Simulation summary

| formula | case | functional | remark | result |
|---|---|---|---|---|
| hydroxylated monoclinic HfO2(-111), with 2.3 terminal OH and 2.3 bridging OH per nm² | Ti atom (in Cl3Ti; bonded to 3 Cl, and to 2 O of the surface) of the adsorbed product of the step O-H* + TiCl4 → O-TiCl3* + HCl, coverage 0.76 per nm² | r2SCAN ΔSCF on r2SCAN+rVV10 geometries | not checked against measurements; the product may have lower forms; less sure for a transition metal in a compound | initial-state term of ΔEB(Ti 2p3/2) relative to Ti attached to 4 Cl in TiCl₄ gas -1.11 eV |
| β-Si3N4(0001) with 6.0 NH2 and 6.0 NH per nm² | Ti atom (bonded to 4 Br, and to N of the surface) of intact adsorbed TiBr4, coverage 0.67 per nm² | r2SCAN ΔSCF on r2SCAN+rVV10 geometries | not checked against measurements; less sure for a transition metal in a compound | initial-state term of ΔEB(Ti 2p3/2) relative to Ti attached to 4 Br in TiBr₄ gas -1.20 eV |
| bare (101) surface of anatase TiO₂ | surface Ti atom (bonded to 4 O, and to 2 F of the adsorbate; 0.6 Å below the adsorbate-free surface's top heavy atom) beside reacted F2 (split into 2 × F (on Ti)), surface concentration Γ = 0.86 nm⁻² | r2SCAN ΔSCF on r2SCAN+rVV10 geometries | its lab check passed, but had no case like this; other products may be lower; less sure for a transition metal in a compound | Ti 2p3/2 initial-state shift vs. the substrate line 0.26 eV |
| hydroxylated α-Al2O3(0001), with 15.3 bridging OH per nm² | Ti atom (in Cl2Ti; bonded to 2 Cl, and to 3 O of the surface) of the adsorbed product of the step O-H* + O-TiCl3* → (O)2TiCl2* + HCl (earlier: TiCl4 binds at O-H and loses Cl as HCl), coverage 0.73 per nm² | r2SCAN ΔSCF on r2SCAN+rVV10 geometries | not checked against measurements; the product may have lower forms; less sure for a transition metal in a compound | initial-state term of ΔEB(Ti 2p3/2) relative to Ti attached to 4 Cl in TiCl₄ gas -2.51 eV |